## cubic HfPtSi [F-43m]
PBE results
ε<sub>∞</sub> (isotropic average): 15.17
n<sub>avg</sub> (long-wavelength limit, mean over directions): 3.894
optical birefringence (extraordinary minus ordinary): 0.000

## orthorhombic Li<sub>3</sub>Ag<sub>3</sub>Sn<sub>2</sub> [Pmm2], +1% (001) biaxial strain
PBE results
average volume per atom: 18.6 Å3/atom